Calculated properties

[HSE06] (001)-oriented orthorhombic V2TaNbO8 surface in No. 71, film thickness 10.0 Å (remark: doubtful): electron affinity = 5.47 eV